Computed values

tetragonal Ni1 Ti1 Zr1 (P4/nmm), constrained to the ZrTiPd lattice
functional: HSE06 hybrid DFT
softest optical mode frequency at q = 0 (negative if unstable): 42.50 cm^-1

tetragonal Mo1 Ru1 V2 (P4/mmm)
functional: DFT (PBEsol)
second-order elastic constant C13: 162.3 GPa
second-order elastic constant C33: 470.2 GPa
second-order elastic constant C44: 97.95 GPa
ν_VRH: 0.304
polycrystalline P-wave velocity: 6.782 km s⁻¹
speed of sound (shear waves, polycrystal): 3.602 km s⁻¹

cubic Lu2 Ni1 Zn1 (Fm-3m)
functional: DFT (PBEsol)
bulk modulus K: 90 GPa

rock-salt indium arsenide, +2% biaxial (001) strain at constant perpendicular cell length
functional: r2SCAN meta-GGA
mean nearest-neighbour (NN) spacing: 2.842 Å
shortest As–neighbor distance in the first coordination shell: 2.842 Å
d_max from As to its first coordination shell: 2.898 Å

Li2CdSnSe4 (I-42m)
functional: HSE06 hybrid DFT
computed VBM–CBM gap: 2.19 eV
expt.: Li2CdSnSe4 (orthorhombic): band gap = 2.2 eV

tetragonal Au1 Co1 P1 (P4/nmm)
functional: r2SCAN meta-GGA
remark: doubtful
average distance from the Au site to the atoms in its nearest-neighbour shell: 2.386 Å

tetragonal Al1 Mg1 Ni2 (P4/mmm)
functional: WC
DOS within ~0.4 eV of E_F: 0.497 states/eV per atom

kesterite CZTS, biaxial ε_∥ = +2.4%, (001) plane
functional: PET-OMAD-S (machine-learned potential)
total energy per atom referenced to zero strain: 4.923 meV/atom
average in-plane stress (σ_xx + σ_yy)/2 (tensile > 0): 1.674 GPa

tetragonal tricopper silicide (I4/mmm)
functional: HSE06 hybrid DFT
computed VBM–CBM gap: 0.00 eV

trigonal As1 In3 N1 Sb1 (P3m1), uniaxial strain ∥ [1-100]: +1%, transverse dimensions constant
functional: r2SCAN meta-GGA
remark: doubtful
ρ(300 K): 112.5 μΩ cm

trigonal Mg1 Pb2 S3 (P-3m1)
functional: rev-vdW-DF2
ΔE_f: -0.94 eV per atom

HfPt4 (I4/m), on the lattice of VPt4
functional: HSE06 hybrid DFT
computed VBM–CBM gap: 0.00 eV

tetragonal O1 Sc1 Ti1 (P4/nmm)
functional: r2SCAN+rVV10
DOS within ~0.2 eV of E_F: 0.703 states/eV per atom

cubic Au3 Ge1 (Pm-3m)
functional: DFT (PBEsol)
bulk modulus K: 136 GPa

monoclinic Ba4 Br1 I4 P1 (C2/m)
functional: r2SCAN meta-GGA
V/N: 46.5 A^3/atom

tetragonal Al2 As3 In2 P1 (P-4m2), biaxial ε_∥ = +1%, (110) plane
functional: DFT (PBEsol)
remark: without LO-TO splitting
highest optical phonon frequency at Γ: 364 cm^-1

Al2B2AsP3 (Pm)
functional: AM05
hole effective mass m_h* harmonically averaged over directions: 0.436 m0
ΔH_mix relative to AlBP₂ (Pmn21) and AlBAs₂ (Pmn21): -14.14 meV/atom

rhombohedral Ir1 V3 Zr2 (R-3m)
functional: r2SCAN+rVV10
computed VBM–CBM gap: 0.00 eV

CaCu2SiTe4 (I-42m)
functional: DFT (PBEsol)
ΔE_f: -0.35 eV per atom

tetragonal Nb2 Pd1 Pt1 (I4/mmm)
functional: PET-OMat-S (machine-learned potential)
second-order elastic constant C44: 125.5 GPa
ν_VRH: 0.290

RbKZn2As2 (P-3m1)
functional: HSE06 hybrid DFT
computed VBM–CBM gap: 1.02 eV

tetragonal Ge1 Rh1 Zr4 (I422)
functional: DFT (PBEsol)
bulk modulus K: 135 GPa

trigonal Ba3 O9 Sr1 Ta2 (P-3m1), biaxial ε_∥ = +2.4%, (10-10) plane
functional: r2SCAN meta-GGA
softest optical mode frequency at q = 0 (negative if unstable): -87.78 cm^-1

orthorhombic indium tantalate (Cmmm)
functional: HSE06 hybrid DFT
computed VBM–CBM gap: 4.19 eV